Computed values

| Compound | Case | Method | Remark | Surface energy [J m⁻²] |
|---|---|---|---|---|
| pyrite-type platinum diantimonide | (001) face, 13.1-Å-thick slab | r²SCAN | doubtful: it includes the strain energy of another functional's geometry | 0.8 |